Calculated properties

The complex formed by Ga-site Mg and a missing N atom in wurtzite GaN (charge +1, spin 1/2, about Cs symmetry, nucleus: Ga with 4 N at 1.93 to 1.98 Å, 3.06 Å from the atom with the most spin, mean of 2 alike, the higher in isotropic coupling's size of 2 such) was studied in DD-PBE0 on HSE06 geometries (remark: this charge is never the stable one), where its quadrupole coupling eQVzz/h of ⁶⁹Ga equals 12.0 MHz and its net spin on the atom (in its Voronoi cell) equals 0.004 electrons.